Nb₆WPd intermetallic (No. 139), (100) surface, 6.9 Å thick layer | PBEsol | γ_surf 2.55 J m⁻²
CaFeNiSi₂ (calcium iron nickel silicide) (No. 119), (100) surface, 9.7 Å thick layer | HSE06 (remark: doubtful: it includes the strain energy of another functional's geometry) | γ_surf 0.83 J m⁻²
Ra₂CaSeO₆(110) slab (No. 225), 8.8 Å thick layer | PBEsol | γ_surf 1.15 J m⁻²
Ni₅Cu intermetallic (No. 123), (101) surface, 7.2 Å thick layer | HSE06 (remark: doubtful: it includes the strain energy of another functional's geometry) | γ_surf 1.32 J m⁻²
TiV₂NiSi₂ (titanium vanadium nickel silicide) (No. 166), (112̄0) surface, 5.5 Å thick layer | r2SCAN+rVV10 (remark: doubtful: it includes the strain energy of another functional's geometry) | γ_surf 1.82 J m⁻²
In₄GeS₃(100) slab (No. 139), 13.9 Å thick layer | PBEsol | γ_surf 0.37 J m⁻²
CsBaIrH₆ (cesium barium iridium hydride) (No. 216), (110) surface, 8.8 Å thick layer | vdW-DF | γ_surf 0.36 J m⁻²
KNaTeBr₆(112̄0) slab (No. 149), 7.3 Å thick layer | HISS (remark: doubtful: it includes the strain energy of another functional's geometry) | γ_surf 0.14 J m⁻²
RuPt (P-6m2), (11-20) surface, 5.5 Å film | LDA (remark: doubtful: it includes the strain energy of another functional's geometry) | γ_surf 2.86 J m⁻²
RaMg₂S₃ (radium magnesium sulfide) (No. 71), (010) surface, 7.8 Å thick layer | HSE06 | γ_surf 0.46 J m⁻²
In2Ga3As4Sb (I-4m2), (100) surface, 6.3 Å film | PET-MAD-S 1.6+D3(BJ) (machine-learned potential) | γ_surf 0.74 J m⁻²
CrRu₅Al₄ intermetallic (No. 123), (101) surface, 11.6 Å thick layer | r2SCAN (remark: doubtful) | γ_surf 2.80 J m⁻²
Co₃NiCu₃ intermetallic (No. 44), (010) surface, 8.7 Å thick layer | PET-OMat-S (machine-learned potential) | γ_surf 2.11 J m⁻²
CaY₂Se₄ (calcium yttrium selenide) (No. 74), (110) surface, 5.8 Å thick layer | MS1 (remark: doubtful: it includes the strain energy of another functional's geometry) | γ_surf 0.36 J m⁻²
CaPtGa2 (Cmcm), (001) surface, 3.5 Å film | BEEF-vdW (remark: doubtful: it includes the strain energy of another functional's geometry) | γ_surf 0.96 J m⁻²
La₂Sc₂Ge₂N(100) slab (No. 139), 4.4 Å thick layer | HSE06 (remark: doubtful: it includes the strain energy of another functional's geometry) | γ_surf 1.28 J m⁻²
NbCo₃Al₂ intermetallic (No. 123), (101) surface, 10.6 Å thick layer | HSE06 (remark: doubtful: it includes the strain energy of another functional's geometry) | γ_surf 2.91 J m⁻²
In₄AlAs₃Sb₂(112̄0) slab (No. 160), 8.7 Å thick layer | PET-OMat-S (machine-learned potential) | γ_surf 0.36 J m⁻²
AgAl intermetallic (No. 129), (100) surface, 7.1 Å thick layer | PBEsol | γ_surf 1.15 J m⁻²
Hf4Zr2CN5 (C2/m), (010) surface, 4.8 Å film | HSE06 (remark: doubtful: it includes the strain energy of another functional's geometry) | γ_surf 3.12 J m⁻²
In₄SnTe₅ (indium tin telluride) (No. 139), (100) surface, 8.8 Å thick layer | r2SCAN (remark: doubtful: the cells may differ in a second way, such as a distortion that only some of them made, so their differences needn't come from the stated change) | γ_surf 0.25 J m⁻²
Mg₅In intermetallic (No. 155), (101̄0) surface, 4.7 Å thick layer | PET-OMat-S (machine-learned potential) | γ_surf 0.68 J m⁻²
Zr₂CoGe (zirconium cobalt germanide) (No. 11), (001) surface, 13.7 Å thick layer | PBEsol | γ_surf 1.88 J m⁻²
Hg₃ZnS₄ (mercury zinc sulfide) (No. 8), (010) surface, 6.1 Å thick layer | HISS+SOC (remark: doubtful: it includes the strain energy of another functional's geometry) | γ_surf 0.32 J m⁻²
TaCoCuAl intermetallic (No. 99), (110) surface, 4.0 Å thick layer | HSE06 (remark: doubtful: it includes the strain energy of another functional's geometry) | γ_surf 2.02 J m⁻²
MgCdZnS₃ (magnesium cadmium zinc sulfide) (No. 186), (101̄0) surface, 6.9 Å thick layer | PET-OMAD-S (machine-learned potential) | γ_surf 0.70 J m⁻²
CrRu₂ intermetallic (No. 12), (100) surface, 9.3 Å thick layer | r2SCAN | γ_surf 2.86 J m⁻²
RuNi₂Cu₂ intermetallic (No. 166), (101̄1) surface, 4.4 Å thick layer | rev-vdW-DF2 (remark: doubtful: it includes the strain energy of another functional's geometry) | γ_surf 2.40 J m⁻²
Cs₂GeF₂Cl₄(100) slab (No. 139), 3.5 Å thick layer | SevenNet-l3i5 (machine-learned potential) | γ_surf 0.10 J m⁻²
MoNi5 (Cmmm), (100) surface, 7.1 Å film | SCAN+rVV10 (remark: doubtful: it includes the strain energy of another functional's geometry) | γ_surf 2.94 J m⁻²
Sc₂Mn₂CSi₂(100) slab (No. 139), 9.4 Å thick layer | LDA (remark: doubtful: it includes the strain energy of another functional's geometry) | γ_surf 1.30 J m⁻²
KRh₂P₂ (potassium rhodium phosphide) (No. 139), (100) surface, 5.8 Å thick layer | SevenNet-0 (machine-learned potential) | γ_surf 0.93 J m⁻²